DFT results

Formula, Symmetry, System, Method, Result
NbPtS4, "C2/m, No. 12", at a pressure of 0.5 GPa, PBE+D3(BJ), DOS near EF (about ±0.2 eV) 0.617 states/eV per atom
AgInCuSn, "Pm, No. 6", "(001) biaxial strain, ε = +2.4%", LDA, "DOS near EF (about ±0.2 eV) 0.341 states/eV per atom; strain energy per atom 5.854 meV per atom; average in-plane normal stress (+ tensile, − compressive) 2.148 GPa"
HfWSi4, "Cmmm, No. 65", -, r2SCAN, DOS near EF (about ±0.2 eV) 0.299 states/eV per atom
Ca3VCAs2, P-6m2, -, PBE, DOS near EF (about ±0.2 eV) 0.563 states/eV per atom; spin polarization near the Fermi level 24.54 %; largest atomic spin magnetic moment 1.652 Bohr magnetons
TiC, P63/mmc, -, WC, DOS near EF (about ±0.2 eV) 0.117 states/eV per atom
alpha-diplatinum silicide, -, "(110) biaxial strain, ε = +3.6%", PBEsol, "DOS near EF (about ±0.2 eV) 0.267 states/eV per atom; mean Fermi speed 10.20 10⁵ m/s; strain energy per atom 51.97 meV per atom; average in-plane normal stress (+ tensile, − compressive) 14.19 GPa"
SrTiNi2As2, "R3m, No. 160", in the SrTiNi2Sb2 lattice, PBE, DOS near EF (about ±0.2 eV) 0.315 states/eV per atom
SnGe7, "Amm2, No. 38", -, LAK, DOS near EF (about ±0.2 eV) 0.008 states/eV per atom